Computed values

crystal; space group; system; functional; remark; result; observed
titanium tantalum tungsten nitride Ti2TaW2N5; #156; neutral v_Ta center, 40-atom supercell, referenced to the pure elements; HSE06 hybrid DFT; doubtful: it includes the strain energy of another functional's geometry; ΔE_f 2.67 eV; -
Zn2Ga3Al6 intermetallic; #166; -; r2SCAN meta-GGA; -; density of electronic states g(E) within roughly 0.4 eV on either side of the Fermi level 0.316 states/eV per atom; -
Ir4Rh2Co2Al7Ga; #12; small pair separation; HSE06 hybrid DFT; doubtful; density of electronic states g(E) within roughly 0.4 eV on either side of the Fermi level 0.265 states/eV per atom; -
PdAuAg intermetallic; #5; -; DFT (PBEsol); -; lowest zone-center optical phonon frequency (negative if imaginary) 78.24 cm^-1; -
Mn5CoNi4 intermetallic; #83; -; EV93; -; net spin moment 2.28 μ_B/atom; -
niobium oxide Nb4O5; #137; C_O center (site 2 of 2), 1 of 20 replaced; DFT (PBEsol); -; density of electronic states g(E) within roughly 0.4 eV on either side of the Fermi level 0.384 states/eV per atom; -
Co5Ni2 intermetallic; -; thin (001)-oriented layer, ≈11-Å-thick layer, film plane {210} in the underlying cubic frame; SOGGA; -; workfunction 4.28 eV; -
Ba2GeO4(001) surface; #139; 12.9 Å thick; HSE06 hybrid DFT; -; surface energy 0.30 J/m²; -
LiC2HO2; #2; N_O center (site 2 of 2), 1 of 16 replaced; r2SCAN meta-GGA; -; "net spin magnetization integrated over the cell 1 Bohr magnetons; max. atomic spin moment m_s 0.472 Bohr magnetons"; -
Ni2AuIn4 intermetallic; #166; (10-11) face, 10.7 Å thick; r2SCAN meta-GGA; -; density of electronic states g(E) within roughly 0.2 eV on either side of the Fermi level 0.433 states/eV per atom; -
Ti4N3; R-3m; (11-20) surface, 4.5 Å film; optPBE-vdW; doubtful: it includes the strain energy of another functional's geometry; surface energy 2.69 J/m²; -
Mo2O2ICl7; #1; -; r²SCAN+rVV10; doubtful; hole effective mass (harmonic mean over directions) 3.041 m₀; -
PdIn; P213; (001) surface, 10.4 Å film; CHGNet 0.3.0 (machine-learned potential); -; surface energy 0.31 J/m²; -
HfTaN2; P-3m1; (10-10) surface, 7.7 Å film; r2SCAN meta-GGA; -; workfunction 4.17 eV; -
TiIn2 intermetallic; #65; -; HSE06 hybrid DFT; -; density of electronic states g(E) within roughly 0.2 eV on either side of the Fermi level 0.365 states/eV per atom; -
scandium iridium oxide Sc2IrO6; #136; neutral F_i center, 36-atom host supercell; OFR2; -; density of electronic states g(E) within roughly 0.4 eV on either side of the Fermi level 0.575 states/eV per atom; -
Ti3NbRu4 intermetallic; #123; neutral B_i center, 32-atom supercell, referenced to the pure elements; TM; doubtful: it includes the strain energy of another functional's geometry; ΔE_f 0.66 eV; -
lead osmium oxide PbOsO3; #141; neutral v_Os center, 40-atom host supercell; r²SCAN+SOC; -; density of electronic states g(E) within roughly 0.4 eV on either side of the Fermi level 0.522 states/eV per atom; -
potassium niobium oxide KNbO3; #148; (10-11) face, 9.1 Å thick; HSE06 hybrid DFT; -; theoretical energy gap 5.52 eV; -
MgScHf intermetallic; -; thin (100)-oriented layer, film thickness ~8 Å; HSE06 hybrid DFT; -; density of electronic states g(E) within roughly 0.2 eV on either side of the Fermi level 0.795 states/eV per atom; -
AgTaSeS2; #63; -; DFT (PBEsol); -; AgTaS3–AgTaSe3 mixing energy (Cmcm endmembers as reference) 22.67 meV atom⁻¹; -
Ca2Ag3In2 intermetallic; #12; (100) face, 15.3 Å thick; r2SCAN meta-GGA; -; density of electronic states g(E) within roughly 0.2 eV on either side of the Fermi level 0.539 states/eV per atom; -
NbMoS2Se2; Pm; P substituting for Se (site 4 of 4), 1 in 8; r²SCAN+D3(BJ); -; "length of lattice vector a 5.743 Å; unit-cell parameter b 3.302 Å; length of lattice vector c 12.58 Å; average of the 3 shortest interatomic distances from the doping site 2.434 Å; lattice volume change on a per-atom basis -0.649 %"; -
cesium iridium fluoride Cs3IrF6; #12; -; DFT (PBEsol); -; "theoretical widest gap in the density of states around E_F 2.427 eV; theoretical electronic gap between occupied and empty levels 2.427 eV"; -
calcium cobalt phosphide CaCo2P2; #129; -; DFT-LDA; -; density of electronic states g(E) within roughly 0.2 eV on either side of the Fermi level 0.582 states/eV per atom; -
calcium rhodium nitride CaRhN; #123; -; HSE06 hybrid DFT; -; theoretical energy gap 0.00 eV; -
barium gold selenide Ba2AuSe; #63; (001) face, 11.8 Å thick; HISS; doubtful: it includes the strain energy of another functional's geometry; surface energy 0.56 J/m²; -
InSn2; I4/mmm; (001) surface, 14.7 Å film; r²SCAN+rVV10+SOC; doubtful; density of electronic states g(E) within roughly 0.2 eV on either side of the Fermi level 0.567 states/eV per atom; -
mercury zinc selenide Hg3Zn2Se5; #8; Cd_Hg center (site 2 of 3), 1 of 9 replaced; r2SCAN meta-GGA; -; "length of lattice vector a 7.284 Å; unit-cell parameter b 4.206 Å; length of lattice vector c 17.57 Å; average of the 4 shortest interatomic distances from the doping site 2.627 Å; lattice volume change on a per-atom basis -0.266 %"; -
W(110) surface; #223; 8.0 Å thick; r2SCAN meta-GGA; -; surface energy 3.85 J/m²; W (Im-3m): mean surface energy 2.9 J/m² (crystal-vapor)
palladium nickel nitride PdNi3N; #12; -; DFT-LDA; -; density of electronic states g(E) within roughly 0.4 eV on either side of the Fermi level 1.263 states/eV per atom; -
HfNiSiGe; Pm; -; r2SCAN meta-GGA; -; "density of electronic states g(E) within roughly 0.4 eV on either side of the Fermi level 0.248 states/eV per atom; HfNiSi2–HfNiGe2 mixing energy (Cmcm endmembers as reference) 21.01 meV atom⁻¹"; -